{"compound": "Ce1 Co1 Zn2", "space_group": "Cmcm, No. 63", "method": "r²SCAN", "theoretical density [g/cm3]": 8.24, "decomposition energy (negative if stable) [meV/atom]": 192, "cohesion energy [eV atom⁻¹]": 3.06, "density of states at the Fermi energy [per eV per atom]": 0.85}
{"compound": "pseudobrookite-type MgTi₂O₅", "method": "r²SCAN+U", "theoretical density [g/cm3]": 3.64, "decomposition energy (negative if stable) [meV/atom]": -1, "experimental value": "density = 3.66 g/cm³ (theoretical full density)"}
{"compound": "BaCd2O3", "space_group": "Imm2", "method": "r²SCAN", "theoretical density [g/cm3]": 7.08, "decomposition energy (negative if stable) [meV/atom]": 20, "cohesion energy [eV atom⁻¹]": 3.89}
{"compound": "Re2 Si2 Th1", "space_group": "Imma, No. 74", "method": "r²SCAN", "theoretical density [g/cm3]": 12.26, "decomposition energy (negative if stable) [meV/atom]": -15, "cohesion energy [eV atom⁻¹]": 6.61, "density of states at the Fermi energy [per eV per atom]": 0.38}
{"compound": "InTaO3", "space_group": "C2/m", "method": "r²SCAN+rVV10", "theoretical density [g/cm3]": 6.99, "decomposition energy (negative if stable) [meV/atom]": 102, "cohesion energy [eV atom⁻¹]": 6.34}
{"compound": "N2 O3 Zr8", "space_group": "R-3m, No. 166", "method": "r²SCAN", "theoretical density [g/cm3]": 6.98, "decomposition energy (negative if stable) [meV/atom]": 160, "cohesion energy [eV atom⁻¹]": 6.72, "density of states at the Fermi energy [per eV per atom]": 0.43}
{"compound": "W7MoSe16", "space_group": "P-6m2", "method": "r²SCAN+D4", "theoretical density [g/cm3]": 8.78, "decomposition energy (negative if stable) [meV/atom]": 0}
{"compound": "Ir1 Li1 Mg1 Sn1", "space_group": "F-43m, No. 216", "method": "r²SCAN", "theoretical density [g/cm3]": 8.78, "decomposition energy (negative if stable) [meV/atom]": -47, "cohesion energy [eV atom⁻¹]": 3.91, "density of states at the Fermi energy [per eV per atom]": 0.40}
{"compound": "Fe12 Nd2 P7", "space_group": "P-6, No. 174", "method": "r²SCAN", "theoretical density [g/cm3]": 7.05, "decomposition energy (negative if stable) [meV/atom]": 69, "density of states at the Fermi energy [per eV per atom]": 0.51}
{"compound": "Sc3 Se2 Si1", "space_group": "Immm, No. 71", "method": "r²SCAN", "theoretical density [g/cm3]": 4.33, "decomposition energy (negative if stable) [meV/atom]": -1, "cohesion energy [eV atom⁻¹]": 5.18, "density of states at the Fermi energy [per eV per atom]": 0.32}
{"compound": "Mg3GeO5", "space_group": "P63mc", "method": "r²SCAN", "theoretical density [g/cm3]": 3.68, "decomposition energy (negative if stable) [meV/atom]": 168, "cohesion energy [eV atom⁻¹]": 5.07}
{"compound": "ZrNbB2", "space_group": "Amm2", "method": "r²SCAN", "theoretical density [g/cm3]": 6.86, "decomposition energy (negative if stable) [meV/atom]": 46, "cohesion energy [eV atom⁻¹]": 6.91, "density of states at the Fermi energy [per eV per atom]": 0.35}
{"compound": "In1 Se6 Y3", "space_group": "Cmc2₁, No. 36", "method": "r²SCAN+rVV10", "theoretical density [g/cm3]": 5.34, "decomposition energy (negative if stable) [meV/atom]": 17, "cohesion energy [eV atom⁻¹]": 4.98}
{"compound": "MgFe2", "space_group": "Fd-3m", "method": "r²SCAN", "theoretical density [g/cm3]": 5.18, "decomposition energy (negative if stable) [meV/atom]": 158, "cohesion energy [eV atom⁻¹]": 3.52, "density of states at the Fermi energy [per eV per atom]": 0.80}
{"compound": "Ag2 In1", "space_group": "C2/c, No. 15", "method": "r²SCAN", "theoretical density [g/cm3]": 9.68, "decomposition energy (negative if stable) [meV/atom]": 10, "cohesion energy [eV atom⁻¹]": 2.75, "density of states at the Fermi energy [per eV per atom]": 0.29}
{"compound": "Gd1 O3 Sc1", "space_group": "Pnma, No. 62", "method": "r²SCAN", "theoretical density [g/cm3]": 6.65, "decomposition energy (negative if stable) [meV/atom]": -6, "cohesion energy [eV atom⁻¹]": 7.10, "experimental value": "density = 6.638 g/cm³ (perovskite, from unit-cell volume)"}
{"compound": "BaPd2Ga", "space_group": "Pmmn", "method": "r²SCAN+rVV10", "theoretical density [g/cm3]": 7.52, "decomposition energy (negative if stable) [meV/atom]": 8, "cohesion energy [eV atom⁻¹]": 4.25, "density of states at the Fermi energy [per eV per atom]": 0.32}
{"compound": "Hg(OH)F", "space_group": "P212121", "method": "r²SCAN+rVV10", "theoretical density [g/cm3]": 7.89, "decomposition energy (negative if stable) [meV/atom]": -15, "cohesion energy [eV atom⁻¹]": 2.85}
{"compound": "Cd1 Mg5 S6", "space_group": "P31m, No. 157", "method": "r²SCAN", "theoretical density [g/cm3]": 2.55, "decomposition energy (negative if stable) [meV/atom]": 19, "cohesion energy [eV atom⁻¹]": 3.79}
{"compound": "N5 Sc1 Ti4", "space_group": "C2/m, No. 12", "method": "r²SCAN", "theoretical density [g/cm3]": 5.19, "decomposition energy (negative if stable) [meV/atom]": 6, "cohesion energy [eV atom⁻¹]": 6.66, "density of states at the Fermi energy [per eV per atom]": 0.35}
{"compound": "hexagonal BiPO₄", "space_group": "P3₁21, No. 152", "method": "r²SCAN+rVV10", "theoretical density [g/cm3]": 5.59, "decomposition energy (negative if stable) [meV/atom]": 35, "cohesion energy [eV atom⁻¹]": 5.03, "experimental value": "density = 5.534 g/cm³ (ximengite, X-ray)"}
{"compound": "Ag1 Al1 Si1 Te4", "space_group": "I-4, No. 82", "method": "r²SCAN+rVV10", "theoretical density [g/cm3]": 5.26, "decomposition energy (negative if stable) [meV/atom]": -7, "cohesion energy [eV atom⁻¹]": 3.38}
{"compound": "CaGeN2", "space_group": "I-42d", "method": "r²SCAN", "theoretical density [g/cm3]": 4.42, "decomposition energy (negative if stable) [meV/atom]": 9}
{"compound": "AgCu2TaTe4", "space_group": "I-4", "system": "no spin", "method": "r²SCAN+rVV10", "theoretical density [g/cm3]": 6.85, "cohesion energy [eV atom⁻¹]": 3.79}